DFT results

With r2SCAN+rVV10, we obtain for TiV (space group P2$_1$/m, monoclinic) a bulk modulus B$_0$ of 113 GPa.
Calculations on MgIrIn (space group Pmmm, orthorhombic) with DFT (r2SCAN) yield a bulk modulus B$_0$ of 108 GPa.
With r2SCAN+rVV10, we obtain for ScHfSb (space group P4/nmm, tetragonal) a bulk modulus B$_0$ of 97 GPa.
Calculations on CuIn$_{31}$O$_{32}$ (space group I4mm, tetragonal) with DFT (r2SCAN) yield a bulk modulus B$_0$ of 88 GPa.
Calculations on MgSnAsP (space group I2$_1$2$_1$2$_1$, orthorhombic) with DFT (r2SCAN) yield a bulk modulus B$_0$ of 58 GPa.
With r2SCAN+rVV10, we obtain for In24OsAs7Te24 (space group Cm) a bulk modulus B$_0$ of 33 GPa.
With r2SCAN+rVV10, we obtain for ZnZrCl$_6$ (space group P$\bar{3}$1c, trigonal) a bulk modulus B$_0$ of 17 GPa.
With r2SCAN+rVV10, we obtain for disilicon tritelluride (space group P$\bar{3}$1m, trigonal) a bulk modulus B$_0$ of 32 GPa.